First-principles data

Formula & Space group & Case & Functional & Remark & Result \\
\hline
Si-site Ag at the (011) twin boundary in NiSi (MnP structure type) & - & one solute per 0.66 nm² of boundary area & GGA-PBEsol & not checked against measurements & change in ideal work of separation per segregant atom, Rice-Wang thermodynamic model, segregant at its most favourable site on either fracture surface (negative if embrittling) -1.02 eV \\
wurtzite zinc(II) oxide & P6$_3$mc & Au$_{Zn}$ center, energetically preferred configuration in each charge state & DD-r2SCAN & not checked against measurements & lowest of the three principal elastic dipole components, charge +1, Fermi level pinned to the VBM (positive = lattice dilation) 4.9 eV; intermediate principal value of the elastic dipole tensor (positive = expansive) for charge state +1, Fermi level at the VBM 11.1 eV; largest principal value of the elastic dipole tensor in charge state +1 with the Fermi level at the VBM (positive for lattice expansion) 18.5 eV \\
free-standing (001) slab of monoclinic (P21/c) Hf$_{0.5}$Zr$_{0.5}$O$_2$ with 6 cation layers & - & layer-ordered Hf/Zr, (2×1) surface cell, no adsorbates, 1 Zn on Hf sites with 1 O vacancy per 53 Å² cell, dopants one cation layer below the surface on the face with the lower pre-doping vacuum level & r2SCAN+rVV10 & not checked against measurements; the k-mesh can miss a band edge & surface ionization energy, face with the higher undoped-film vacuum level 8.12 eV; IP (face with the lower vacuum level prior to doping) 8.16 eV; electron affinity on the side that had the higher vacuum level in the undoped film 3.72 eV; electron affinity on the side that had the lower vacuum level in the undoped film 3.76 eV; calculated VBM–CBM gap (counting any surface states) 4.40 eV \\
regular Si atom (as a self-trapping site) near the interface of La-doped HfO2/SiO2 on Si(001) & - & 0.3 Å into the amorphous HfO2 from interface 3, the second interface of SiO2 with HfO2, at a site bonded to 5 O, Fermi level at the VBM of Si & HSE06 hybrid DFT & one site in one model; a lower state of another sort isn't counted; not checked against measurements & formation energy from the neutral site as built, charge 0 0.00 eV \\
aminated monoclinic HfO2(001), with 3.8 bridging NH2 and 3.8 bridging OH per nm², then modified (NH2 replaced by Cl: 3.8 per nm²) & - & recoil ejection of HfCl from the surface, kick along the outward normal to the group HfCl as a whole with ligands that it shared with its neighbours, which has 5 Hf-O and 1 Cl-Hf bonds to the surface and whose Hf lies 2.26 Å below the highest atom, 1.06 nm² cell at 0 K & HSE06 on r2SCAN geometries & not checked against measurements & unrelaxed removal energy of neutral HfCl (all atoms fixed) 19.94 eV \\
clean Al(111) & - & band of the Al-Cl stretch of Cl bonded to Al and Mo (mixed with the motion of the slab's own bonds; the lower in wavenumber of 2 such; 2 modes per cell) at the reacting site after the step MoCl4* → MoCl3* + Cl* (earlier: MoCl5 dissociates at its bond to Cl), 1.1 nm² supercell & r2SCAN+rVV10 & such values missed their lab check in r2SCAN+rVV10; the product may have lower forms & lower end of the band's harmonic frequency range 366 cm^-1; upper end of the band's harmonic frequency range 371 cm^-1 \\
surface reaction NH$_3$_ads → NH$_2$_ads + H_ads on Rh(111) with 11.9 × 10¹⁴ cm⁻² of preadsorbed O & - & 1.01 nm² surface supercell & r2SCAN+rVV10//rev-vdW-DF2 & the same calculation in rev-vdW-DF2 missed its lab check on clean surfaces' barriers; the slab's lower magnetic state isn't used & activation barrier relative to the adsorbed reactant 2.21 eV; transition-state energy relative to the separately adsorbed products 0.73 eV; saddle-point energy with respect to the gaseous reactant 0.53 eV; change in transition-state energy from the clean surface, with both energies relative to the gas 0.41 eV \\
bare r-TiO$_2$(110) (rutile phase) & - & C atom (in C2H5; bonded to 3 H and C) of the adsorbed product of the step ZnEt2 → ZnEt* + Et*, surface coverage 0.87 nm⁻² & HSE06 ΔSCF on r2SCAN+rVV10 geometries & not checked against measurements; the product may have lower forms & C 1s BE shift relative to C bonded to 3 H and C in isolated gas-phase DEZ -0.40 eV \\
4H-SiC & P63mc & Mg on Si's site next to Mg on Si's site, on the hexagonal site of Si and the quasi-cubic site of Si, net spin 5 μB at charge +1 and 4 μB at charge 0, in a metastable form at charge 0 & HISS & the spin is unsure; such values missed their lab check & full width at half maximum of the emission band at 0 K for electron capture at charge +1 0.41 eV \\
gas-phase ligand-exchange reaction WH$_3$Cl$_2$ + AlH$_3$ → WH$_4$Cl + AlH$_2$Cl & - & - & ωB97M-V//ωB97X-D3(BJ) & not checked against measurements; one step's saddle wasn't found in DFT; part of the path wasn't followed, so the barrier may be higher; strong spin-orbit coupling is left out & relative enthalpy of the transition state at 298 K, doublet path, step 1/2, versus separated reactants -137.5 kJ mol⁻¹ \\
interstitial O near the interface of amorphous HfO2 on amorphous In2O3 & - & 3.1 Å into the amorphous HfO2 from interface 1, bonded to 3 Hf at charge 0, bonded to 3 Hf at charge -2 & HSE06 hybrid DFT & one site in one model; shallow levels aren't counted; includes a wider rearrangement of the stack; the defect moves or rebonds away from this site; its depth differs with its charge & equilibrium trap charge state with E$_F$ at E$_v$ of a-In$_2$O$_3$ 0.00 e; stable charge q with the Fermi energy at the amorphous In$_2$O$_3$ conduction-band edge -2 e \\
otherwise H-covered Si(110) & - & reaction PH2* + H* → PH* + H2(g) (elimination from an adsorbed fragment; the group's H leaves with the other site's H) at two bonded surface atoms (Ge-PH2 and Ge-H), 1.25 nm² cell & transition-state theory on HSE06-D3(BJ)//r2SCAN+rVV10 & not checked against measurements & log₁₀(k/s⁻¹) for barrier crossing at 400 °C -1.7; log₁₀(k/s⁻¹) for barrier crossing at 600 °C 2.0; log₁₀(k/s⁻¹) for barrier crossing at 800 °C 4.3; log₁₀(k/s⁻¹) for barrier crossing at 1000 °C 5.9 \\
ferroelectric o-phase (Pca21) Hf$_{0.5}$Zr$_{0.5}$O$_2$ (001) layer between two grounded Mo (110) contacts & - & 8 cation planes thick, ordered alloy, bcc Mo strained to fit the film, single domain, polarization counted from cubic fluorite, with In in place of all the outermost cations and 1/2 O removed for each outermost cation at its top interface, polarized away from the top interface, at the interface that the polarization points away from & r2SCAN+rVV10 & not checked against measurements; an interface reacted; the film reconstructed here & distance between the film's outermost cation plane and the first electrode plane 2.67 angstrom; intralayer buckling of the electrode's 1st layer 0.22 angstrom; σ$_{Bader}$ (electrode half next to the interface) 4.19 e/nm²; mean Bader charge on the outermost oxygen atoms of the film -1.09 e; Δz$_{max}$ of the film's O beyond its outermost cations 1.48 angstrom \\
a shorted capacitor of wurtzite Al0.67Sc0.33N (0001) between Ta-ended TaN(111) electrodes & - & 8 cation planes thick, ordered alloy with zigzag chains of the rarer cation, rock-salt TaN strained to fit the film, abrupt single-domain model, polarized from bottom to top, with one N moved from the film's outermost layer into the electrode at the bottom interface, one per 55 Å², neutral cell & LDA on r2SCAN+rVV10 geometries & not checked against measurements; the electrode is strained by up to 5.4%; an electrode reconstructed & energy to transfer that N atom into the electrode 0.92 eV \\
SiO$_2$(101) (α-cristobalite, 4.9 single silanols/nm²) & - & loss peak (mostly the O-H stretch of weakly hydrogen-bonded OH bonded to Si; the 2nd highest in wavenumber of 3 such) in the infrared difference spectrum (after less before, reacting groups only, field normal to the surface, 20 cm-1 line width) of the step O-MoOCl3* + NH3 → O-MoOCl2(NH2)* + HCl (earlier: MoOCl4 binds at O-H and loses Cl as HCl), 1.6 nm² supercell & r2SCAN+rVV10 & such values missed their lab check in r2SCAN+rVV10; the product may have lower forms & harmonic wavenumber 3751 cm^-1 \\
amorphous In-Ga-Zn oxide (In:Ga:Zn = 1:3:2) & - & Ga atom (bonded to 5 O; 3.38 Å from the defect) at an O vacancy holding one H (charge -1; as H on metal; the missing O was bonded to 2 In, 1 Ga and 1 Zn; nearest metals Ga at 2.1 Å, In at 2.2 Å, Zn at 2.2 Å, In at 2.4 Å and Zn at 3.2 Å) & HSE06 on r2SCAN geometries & such values missed their lab check; a learned potential made the glass; it may ionize in a larger cell; metals trap two of the electrons, and in HSE06 such forms are almost never as stable as charge +1 & nuclear quadrupole coupling constant C_Q of ⁷¹Ga 13.1 MHz \\
gallium zinc oxide (amorphous, 1 Ga per 1 Zn) & - & Ga atom (bonded to 4 O; to 5 O without the defect; 1.92 Å from the defect) at an O vacancy (charge +2; the missing O was bonded to 2 Ga and 2 Zn; nearest metals Ga at 1.9 Å, Zn at 2.2 Å, Zn at 2.3 Å, Ga at 3.3 Å and Zn at 3.6 Å) & HSE06 on r2SCAN geometries & such values missed their lab check; a learned potential made the glass; includes a lasting rearrangement of the glass & nuclear quadrupole coupling constant C_Q of ⁷¹Ga -20.6 MHz \\
third transition state in the aqueous cleavage of the Si-O bond of Si(CF3)(OH)2-OSiH3 (a cluster model of a low-k film or a silane's monolayer) by acid hydrolysis with H3O⁺ & - & 3 further explicit waters, etchant at 1 mol/L, associative path; at this point: Si-O breaks and H transfer & B3LYP-D4/C-PCM & - & length of the Si–O bond to the leaving group 2.311 angstrom; imaginary frequency magnitude 123 cm^-1 \\
fluorinated monoclinic HfO2(-111), with 18.3 F per nm² & - & reaction Hf(NH2)3* + F* + NH3(g) → Hf(NH2)4* + HF(g) at a top Hf atom (originally bonded to 6 F; already out on the surface, 6.3 Å from its lattice site), in a rebuilt form of the surface, 1.31 nm² cell & RPBE//r2SCAN+rVV10 & not checked against measurements; the surface has many rebuilt forms, and lower ones may exist; the surface is metastable, as it has a lower form & ΔE of ligand uptake 1.06 eV \\
single C atom adsorbed on monolayer 1T-HfS$_2$ & - & - & r2SCAN+rVV10 & the adatom is metastable, as it's lower once it enters or rearranges the surface & closest S separation at the energetically most favourable adsorption site 1.77 angstrom; height h at the preferred adsorption site, above the top atom of the clean surface -0.18 angstrom; atoms-in-molecules (AIM) charge at the lowest-energy site -0.88 e; size of the adatom's Hirshfeld spin moment at its lowest-energy binding site 0.00 Bohr magnetons \\
lone Al ad-atom on Ir(110) & - & - & transition-state theory on RPBE with PBEsol's prefactor & the same calculation in r2SCAN+rVV10 missed its lab check on barriers; the prefactor is assumed, and may be tenfold off & Γ$_{ex}$ per path for adatom exchange with a surface atom at 25 °C 0.017 s⁻¹; Γ$_{ex}$ per path for adatom exchange with a surface atom at 100 °C 12 s⁻¹; Γ$_{ex}$ per path for adatom exchange with a surface atom at 250 °C 22000 s⁻¹; Γ$_{ex}$ per path for adatom exchange with a surface atom at 400 °C 1.4e+06 s⁻¹ \\
zinc-blende indium(III) phosphide & F$\bar{4}$3m & C$_{i}$ center, neutral defect with 2 unpaired electrons, concentration 1 × 10²⁰ cm⁻³ & HSE06 (partly with r2SCAN force constants) + T-matrix and Boltzmann transport & the same calculation in r2SCAN missed its lab check; leaves out scattering by the defect's spin or reorientation; rough, as an atom is too loosely held to be harmonic & average phonon-defect scattering rate at 0.5 THz 0.090 ns⁻¹; average phonon-defect scattering rate at 1 THz 2.5 ns⁻¹; average phonon-defect scattering rate at 1.5 THz 64 ns⁻¹; average phonon-defect scattering rate at 2 THz 48 ns⁻¹; average phonon-defect scattering rate at 3 THz 42 ns⁻¹ \\
W (tungsten) & Im$\bar{3}$m & Ga substituting for W at a ⟨100⟩ edge dislocation, dislocation with b = ⟨100⟩ lying along ⟨011⟩ in the (011) slip plane, defect–image distance 8.9 Å along the line & RPBE on PBEsol geometries & the same calculation in r2SCAN missed its lab check & segregation energy to the dislocation, sign chosen so that positive means attraction 1.60 eV \\
diffusion of the Ir vacancy along the Σ3 (112)[1-10] symmetric tilt grain boundary in CsCl-type IrAl & - & - & r2SCAN meta-GGA & not checked against measurements & point-defect segregation energy from bulk IrAl (negative if exothermic) 0.31 eV \\